F-43m CuBr(110) on Pna21 CdP2(100) / r2SCAN+rVV10 with HSE06 band edges / valence offset (film less substrate) -0.224 eV / conduction offset (film less substrate) -0.154 eV
Ti2NbC3 [Pnma] / DFT-r2SCAN / bulk modulus 281 GPa
V$_6$CN$_2$ [P312], partner: Cu(111) / r2SCAN+rVV10 / work of adhesion to Cu(111) by r2SCAN+rVV10 3.24 J/m² / wetting ratio with Cu(111) by r2SCAN+rVV10 0.87
cubic KMgF$_3$(100)/cubic Ge(110), coincidence cell 3 / r2SCAN+rVV10 / work of separation 0.252 J/m² / shortest distance across 2.96 Å / interface dipole 0.0541 eV